Computed values

one W atom adsorbed on two Mo monolayers grown pseudomorphically on Ru(0001) / r²SCAN+rVV10 (remark: this method missed its lab check on metal adatoms; the adatom is partly embedded, or the surface buckles under it; the added element's arrangement is assumed) / adsorption energy relative to the free atom (negative = bound): -6.171 eV
a single Pb adatom on Si(100)-(2×1), with one H on each dimer atom / DFT (PBEsol) (remark: the same calculation in r2SCAN+rVV10 missed its lab check on metal adatoms) / adsorption energy relative to the free atom (negative = bound): -2.066 eV
isolated Mn adatom on Ag(111) under 3% biaxial tensile strain / RPBE (remark: the same calculation in r2SCAN+rVV10 missed its lab check on metal adatoms) / adsorption energy relative to the free atom (negative = bound): -1.467 eV
Nb monomer on Rh(110) / r²SCAN+rVV10 (remark: this method missed its lab check on metal adatoms; the adatom is metastable, as it's lower once it enters or rearranges the surface; the slab's magnetism may be an artefact) / adsorption energy relative to the free atom (negative = bound): -7.359 eV
Co monomer on Zn(0001) / r²SCAN+rVV10 (remark: this method missed its lab check on metal adatoms; the adatom is metastable, as it's lower once it enters or rearranges the surface; functionals disagree on its spin) / adsorption energy relative to the free atom (negative = bound): -2.209 eV
a single W adatom on Ir(111) under 1.5% of biaxial tension / RPBE (remark: the same calculation in r2SCAN+rVV10 missed its lab check on metal adatoms) / adsorption energy relative to the free atom (negative = bound): -6.390 eV
Sb monomer on Au(111) / r²SCAN+rVV10 (remark: not checked against measurements) / adsorption energy relative to the free atom (negative = bound): -3.330 eV
single W adatom on Cu(111) with Co in a quarter of its top layer / RPBE (remark: the same calculation in r2SCAN+rVV10 missed its lab check on metal adatoms; the adatom is metastable, as it's lower once it enters or rearranges the surface; the added element's arrangement is assumed) / adsorption energy relative to the free atom (negative = bound): -3.956 eV
single yttrium adatom on the clean tantalum-terminated (0001) surface of θ-TaN / rev-vdW-DF2 (remark: the same calculation in r2SCAN+rVV10 missed its lab check on metal adatoms) / adsorption energy relative to the free atom (negative = bound): -5.201 eV
single W adatom on the W_0.75Ag_0.25 surface alloy on W(110) (alloyed in the top layer only) / DFT (PBEsol) (remark: the same calculation in r2SCAN+rVV10 missed its lab check on metal adatoms; the added element's arrangement is assumed) / adsorption energy relative to the free atom (negative = bound): -7.730 eV
individual bismuth adatom on the surface of monolayer 1T-PtSe$_{2}$ / HSE06+D3(BJ)//r²SCAN+rVV10 (remark: the same calculation in r2SCAN+rVV10 missed its lab check on metal adatoms) / adsorption energy relative to the free atom (negative = bound): -0.847 eV
Sn monomer on Pt(111) / RPBE (remark: the same calculation in r2SCAN+rVV10 missed its lab check on metal adatoms) / adsorption energy relative to the free atom (negative = bound): -4.514 eV
adsorbed Sb monomer on the clean (0001) surface of beta-Si$_{3}$N$_{4}$ / DFT (PBEsol) (remark: not checked against measurements; the surface is metastable, as it has a lower form) / adsorption energy relative to the free atom (negative = bound): -3.309 eV
a single B adatom on Al(110) / r²SCAN+rVV10 (remark: not checked against measurements) / adsorption energy relative to the free atom (negative = bound): -5.585 eV
isolated Y atom adsorbed on the bare (101) facet of anatase TiO$_{2}$ / DFT (PBEsol) (remark: the same calculation in r2SCAN+rVV10 missed its lab check on metal adatoms; the adatom is metastable, as it's lower once it enters or rearranges the surface) / adsorption energy relative to the free atom (negative = bound): -6.604 eV
Pd/α-quartz SiO$_{2}$(0001) (single adatom, bare siloxane-terminated surface) / DFT (PBEsol) (remark: the same calculation in r2SCAN+rVV10 missed its lab check on metal adatoms) / adsorption energy relative to the free atom (negative = bound): -0.511 eV
single Ag adatom on NH-covered TiN(111) (θ_NH = 1 ML, occupying the next N layer's sites) / rev-vdW-DF2 (remark: the same calculation in r2SCAN+rVV10 missed its lab check on metal adatoms; an idealized termination) / adsorption energy relative to the free atom (negative = bound): -0.724 eV
Sb monomer on Zr(0001) / DFT (PBEsol) (remark: not checked against measurements) / adsorption energy relative to the free atom (negative = bound): -4.824 eV
one W adatom on graphene stretched biaxially by 3% / rev-vdW-DF2 (remark: the same calculation in r2SCAN+rVV10 missed its lab check on metal adatoms; functionals disagree on its spin) / adsorption energy relative to the free atom (negative = bound): -1.181 eV
Hf monomer on bare TaC(100) / rev-vdW-DF2 (remark: the same calculation in r2SCAN+rVV10 missed its lab check on metal adatoms) / adsorption energy relative to the free atom (negative = bound): -4.687 eV
a single O adatom on bare InP(110) / DFT (PBEsol) (remark: not checked against measurements) / adsorption energy relative to the free atom (negative = bound): -5.166 eV
Ge monomer on bare RuAl(110) / r²SCAN+rVV10 (remark: not checked against measurements; the slab's magnetism may be an artefact) / adsorption energy relative to the free atom (negative = bound): -5.280 eV
isolated Ge atom on a single WS$_{2}$ layer / HSE06+D3(BJ)//r²SCAN+rVV10 (remark: not checked against measurements) / adsorption energy relative to the free atom (negative = bound): -1.278 eV